Simulation summary

We ran HSE06 on a (010) slab of Au1 La1 S1 Sr1 Te2 [Cmcm] (21.6 Å film) and found that its electron affinity is 2.7 eV.
When a neutral Np vacancy in NpB6 [P4/mmm] (28-atom cell) is calculated with BLYP (remark: doubtful: the moment doesn't fit the electron count, so bands are partly filled on this k-mesh), the net spin moment of the cell is 4.332 μB and the largest spin moment on one atom is 3.721 μB.
When the (100) surface of Mn2Fe5Co [I4mm] (7.9 Å film) is calculated with r²SCAN, the density of states within about 0.2 eV of the Fermi level is 0.760 states/eV per atom, the spin polarisation near the Fermi level is -58.70 % and the largest spin moment on one atom is 3.946 μB.
Measurements on bulk Au1 Nb3 (phase not stated) find a band gap of 0 eV (a metal, no gap). When a (110) slab of Au1 Nb3 [P4/mmm] (4.8 Å film) is calculated with GGA-PBEsol, the calculated band gap is 0.0 eV.